Task: estimate the r2SCAN+SOC result for the (100) surface of V5GaAl2 (I4/mmm) (9.1 Å film).
Answer: work function Φ 4.52 eV

Task: estimate the HISS result for Zr4TaN4 (I4/m).
Answer: computed E_gap 0.00 eV

Task: estimate the EAM (force field) result for Cu3AlPt2TaTi (Pmm2, orthorhombic) (remark: doubtful: it relaxed to a cell whose proportions differ from the given one's by over 8%).
Answer: mean atomic volume 14.2 A^3/atom

Task: estimate the r2SCAN+rVV10 result for a sheet of CoO8Cl2 (R-3, rhombohedral) (2 layers).
Answer: cleaving energy 0.21 J m-2

Task: estimate the OFR2 result for the point defect Fe_Co in Al5CoY (P4/mmm, tetragonal) (16.7% Fe).
Answer: D(E) averaged from about 0.4 eV below to about 0.4 eV above E_F 0.321 states/eV per atom

Q: What does r2SCAN+D3(BJ) give for a sheet of InGeTe3 (P-31m) (2 layers) (remark: doubtful)?
A: The reciprocal of the direction-averaged inverse hole effective mass is 0.259 m_e.

Task: estimate the B3LYP result for the neutral point defect V_N (site 2 of 8) in Al6InYN8 (Pm, monoclinic) (32-atom cell).
Answer: computed largest energy gap near the Fermi level 1.977 eV, computed gap between the highest occupied and lowest unoccupied levels 0.698 eV, cell spin magnetic moment 1 μ_B and highest spin magnetic moment among all atomic sites 0.104 μ_B

Task: estimate the LDA result for the point defect In_Ga (site 1 of 2) in Ga3Cu11 (Pm, monoclinic) (1 in 6).
Answer: D(E) averaged from about 0.4 eV below to about 0.4 eV above E_F 0.295 states/eV per atom

Q: What does r2SCAN give for the (100) surface of Ru2NiCuAl4 (I4mm) (4.0 Å film)?
A: The average nearest-neighbor distance is 2.493 Å, the vertical distance between the film's topmost and bottommost nuclei is 2.269 Å and the minimum interatomic distance is 2.442 Å.

Q: What does r2SCAN give for CrFeCo4 (P-1) (remark: doubtful: the cells may be in different spin or electronic states, so their differences needn't come from the stated change)?
A: The mean atomic volume is 11.2 A^3/atom.

Q: What does r2SCAN give for the point defect Mn_Al in B2 AlRu (1 in 16) (remark: doubtful)?
A: The cell spin magnetic moment is 1.835 μ_B.

Q: What does SOGGA give for the Cd4NaAs3(11-20) surface (R-3m, rhombohedral) (6.7 Å film)?
A: The D(E) averaged from about 0.2 eV below to about 0.2 eV above E_F is 0.114 states/eV per atom.

Q: What does r2SCAN+SOC give for a vanadium-for-tantalum substitution (site 2 of 4) in WTa4C2N3 (P3m1, trigonal) (1 in 16) (remark: doubtful: it includes the strain energy of another functional's geometry)?
A: The energy of substitution is 0.30 eV.

Task: estimate the HSE06 result for PtAu5Cu6 (Immm).
Answer: D(E) averaged from about 0.4 eV below to about 0.4 eV above E_F 0.195 states/eV per atom

Task: estimate the PBEsol result for the neutral point defect S_i in CdCu2GeS2Te2 (Fmm2, orthorhombic) (32-atom cell, from the pure elements).
Answer: formation energy 1.03 eV

Task: estimate the HSE06+D3(BJ) result for a neutral Se vacancy (site 3 of 5) in Ga8Te3Se5 (Cm) (32-atom cell, from the pure elements) (remark: doubtful: it includes the strain energy of another functional's geometry).
Answer: formation energy 3.61 eV

Q: What does HSE06 give for YCo2AlC (Cmcm)?
A: The D(E) averaged from about 0.2 eV below to about 0.2 eV above E_F is 0.347 states/eV per atom.

Q: What does BEEF-vdW give for the neutral point defect Ti_Ir in IrTiSi (P31m, trigonal) (27-atom cell, from the pure elements) (remark: doubtful: it includes the strain energy of another functional's geometry)?
A: The formation energy is 1.00 eV.

Task: estimate the PBE0 result for the point defect Ge_P (site 5 of 5) in Ba2P7Br (P2_1/m, monoclinic) (1 in 28).
Answer: computed largest energy gap near the Fermi level 1.557 eV, computed gap between the highest occupied and lowest unoccupied levels 1.557 eV, cell spin magnetic moment 1 μ_B and highest spin magnetic moment among all atomic sites 0.263 μ_B

Q: What does MACE-MPA-0 (machine-learned potential) give for the neutral point defect Zn_Cd (4-fold site) in Sn2ZnCd3O8 (Imm2, orthorhombic) (28-atom cell, from the pure elements)?
A: The formation energy is -0.40 eV.

Q: What does HSE06 give for BaLi2SiSSe3 (Cm, monoclinic) (remark: doubtful: it includes the strain energy of another functional's geometry)?
A: The heat of formation is -1.41 eV per atom.

Task: estimate the r2SCAN+D3(BJ) result for the neutral point defect V_Se (site 4 of 5) in Pt2Ti2Se5Te3 (P3m1, trigonal) (36-atom cell, from the pure elements) (remark: doubtful: it includes the strain energy of another functional's geometry).
Answer: formation energy 1.85 eV

Q: What does PBEsol+DMFT give for GaRhFeZr (F-43m, cubic)?
A: The computed E_gap is 0.00 eV.

Task: estimate the PBEsol result for the RhFeSrAs2(100) surface (I-4m2, tetragonal) (7.9 Å film) (remark: doubtful).
Answer: work function Φ 3.95 eV

Q: What does PBEsol give for the RhVSb(110) surface (F-43m, cubic) (10.6 Å film)?
A: The average nearest-neighbor distance is 2.496 Å, the vertical distance between the film's topmost and bottommost nuclei is 8.939 Å and the minimum interatomic distance is 2.289 Å.

Task: estimate the r2SCAN+SOC result for the (11-20) surface of Ti4RuAlN2 (P-6m2) (4.4 Å film).
Answer: D(E) averaged from about 0.2 eV below to about 0.2 eV above E_F 0.723 states/eV per atom

Task: estimate the MACE-MPA-0 (machine-learned potential) result for WV2SiGe5 (P1, triclinic).
Answer: bulk modulus B 174 GPa

Task: estimate the LDA result for BiSF (Pnma, orthorhombic).
Answer: computed E_gap 1.66 eV

Q: What does LDA give for the point defect Zn_Pt in PtSi2 (Fm-3m, cubic) (1 in 16)?
A: The D(E) averaged from about 0.4 eV below to about 0.4 eV above E_F is 0.351 states/eV per atom.

Task: estimate the PET-OMat-S (machine-learned potential) result for the (11-20) surface of ScAlN2 (P3m1) (5.0 Å film).
Answer: surface energy σ 1.57 J m-2

Task: estimate the HISS result for In3Pd2Sc3 (P-62m, hexagonal).
Answer: D(E) averaged from about 0.4 eV below to about 0.4 eV above E_F 0.443 states/eV per atom

Task: estimate the MACE-MPA-0 (machine-learned potential) result for Al8Pt3CuTi4 (I4/mmm, tetragonal).
Answer: polycrystalline shear modulus in the Voigt-Reuss-Hill approximation 65.32 GPa, modulus of elasticity (Hill average) 170.6 GPa, highest zone-center phonon frequency of the computed cell 302.6 cm⁻¹, TiCuAl2–TiPtAl2 mixing energy (P4/mmm endmembers as reference) -15.91 meV/atom, polycrystalline Poisson's ratio ν (Hill average) 0.306 and longitudinal sound velocity v_l (polycrystalline) 5.677 km s⁻¹